Crystal  Symmetry  Functional  Result
ZrGe  Cmcm, orthorhombic  optB88-vdW  density of states N(E) averaged over approximately E_F ± 0.2 eV 0.415 states/eV per atom; mean magnitude of the group velocity on the Fermi surface 3.869 10⁵ m/s
InSbGeS4  R3m  r2SCAN+rVV10  frequency of the lowest Γ-point optical mode (negative values denote imaginary frequencies) -35.44 cm-1